Simulation summary

optB88-vdW predicts that Ge3S4Sn (Pm, No. 6) (uniaxial [100] strain of +1%) has a volume of 23.3 Å³/atom.
PBE+D3(BJ) gives 2H-tungsten(IV) selenide (P63/mmc, No. 194) (+4.5% biaxial strain parallel to (0001)) an energy relative to the unstrained cell of 52.86 meV/atom and a mean in-plane stress, positive in tension of 8.893 GPa.
GGA-PBE predicts that rutile hafnium(IV) oxide has an energy relative to the Pca21 structure of -5.24 meV/atom.
LDA predicts that NbP2Ta (Pmm2, No. 25) has a density of states within about 0.2 eV of the Fermi level of 0.189 states/eV per atom.
GGA-PBE gives Ag3AuIn2 (P-6m2, No. 187) (under 4 GPa) a density of states within about 0.2 eV of the Fermi level of 0.216 states/eV per atom.
r2SCAN+D3(BJ) gives NbS8W3 (Cm, No. 8) (uniaxial [010] strain of -3%) a longest distance from W to its first shell of neighbours of 2.423 Å and a mean transverse strain of 0.556 %.
GGA-PBE predicts that MoN2V (P-6m2, No. 187) has a density of states within about 0.2 eV of the Fermi level of 0.490 states/eV per atom and a mean Fermi velocity of 4.116 10⁵ m/s.
LDA gives AuInPd2 (Fm-3m, No. 225) a volume of 15.9 Å³/atom.
LAK predicts that Na2CdPb (F-43m) has a formation energy of -0.21 eV/atom.
PET-MAD-S 1.6 (machine-learned potential) gives magnesium tin nitride (P3m1, No. 156) (cell parameters taken from MgGeN2) a shear modulus (Hill average) of 53.77 GPa, a Young's modulus (Hill average) of 150.2 GPa, an elastic constant C11 of 342.2 GPa, an elastic constant C12 of 216.5 GPa, an elastic constant C13 of 177.8 GPa and an elastic constant C33 of 352.7 GPa.
GGA-PBEsol predicts that N3Ta2Zr (P-6m2, No. 187) has a density of states within about 0.4 eV of the Fermi level of 0.367 states/eV per atom.
HSE06@PBE gives BaCaO8W2 (I-4, No. 82) a calculated band gap of 6.12 eV.
PBE0@PBE predicts that MoSSe (P-6m2, No. 187) (uniaxial [0001] strain of +1%) has a calculated smallest direct gap of 2.186 eV.
PET-OMAD-S+D3(BJ) (machine-learned potential) gives Al2N5Sc2Y (Cm, No. 8) (remark: without LO-TO splitting) a highest zone-center phonon frequency of 737 cm-1.
GGA-PBEsol predicts that CoRu2Ta (P4/mmm, No. 123) (remark: without LO-TO splitting) has a highest zone-center phonon frequency of 224 cm-1.
GGA-PBEsol predicts that MgO2Zn (P-6m2, No. 187) has a lattice constant a of 3.475 Å, a lattice constant c of 4.281 Å, a density of 4.513 g/cm³ and a mean distance to the nearest neighbour of 2.006 Å.
SevenNet-0 (machine-learned potential) gives Co3Cu3Fe2 (P-4m2, No. 115) a shear modulus (Hill average) of 45.12 GPa, a Young's modulus (Hill average) of 124.3 GPa, an elastic constant C11 of 211.5 GPa, an elastic constant C12 of 161.3 GPa, an elastic constant C13 of 150.1 GPa and an elastic constant C33 of 190.3 GPa.
In the lab, unstrained Cu2O (Pn-3m) shows a hole mass of 0.7 m_e. r²SCAN gives cuprite red copper oxide (+2.4% biaxial strain parallel to (110)) a hole mass (harmonic mean over directions) of 0.429 m_e, an energy relative to the unstrained cell of 2.098 meV/atom and a mean in-plane stress, positive in tension of 1.081 GPa.
MACE-MPA-0 (machine-learned potential) predicts that FeInSe2 (I4/mcm, No. 140) has a lowest optical phonon at the zone centre (negative if imaginary) of -67.73 cm⁻¹.
PBE+D3(BJ) gives B3InN3Sb (Pmm2, No. 25) (under 2 GPa) a longest distance from In to its first shell of neighbours of 2.248 Å and a change in volume of -10.27 %.
GGA-PBEsol gives O8Si3Ti (C2, No. 5) (under 9 GPa) a lattice constant a of 6.596 Å, a lattice constant b of 6.458 Å, a lattice constant c of 6.298 Å, a density of 3.221 g/cm³, a mean distance to the nearest neighbour of 1.635 Å and a mean distance from the Ti site to its 4 nearest neighbours of 1.805 Å.
PBE+D3(BJ) predicts that W3MoS2Se6 (Pm) (+4.5% uniaxial strain along [010], other dimensions held) has a hole mass (harmonic mean over directions) of 0.744 m_e, an energy relative to the unstrained cell of 21.75 meV/atom and a uniaxial stress, positive in tension of 7.837 GPa.
GGA-PBE predicts that NiCuAl2 (Cm) has a density of 5.687 g/cm³, a mean distance to the nearest neighbour of 2.507 Å, a lattice constant a of 8.927 Å, a lattice constant b of 2.908 Å, a lattice constant c of 4.185 Å and a β of the conventional cell of 108.7 °.
In experiments on Ag2Te (P21/c), the Debye temperature is 150 K (α, monoclinic, 80 K). r²SCAN predicts that beta-Ag2Te (P21/c) has a shear modulus (Hill average) of 15.69 GPa, a Young's modulus (Hill average) of 43.20 GPa, a Poisson's ratio (Hill average) of 0.376, a longitudinal speed of sound in a polycrystal of 3.098 km/s, a transverse speed of sound in a polycrystal of 1.380 km/s and an elastic Debye temperature of 162.8 K.